Ru(0001), with a quarter layer of O in hcp hollows (2×2), O atom (bonded to N) of intact adsorbed Co(CO)3(NO), coverage 0.99 per nm² by r2SCAN+rVV10 -> r(O-N) 1.15 angstrom, height along the surface normal, measured from the adsorbate-free slab's topmost heavy atom 3.9 angstrom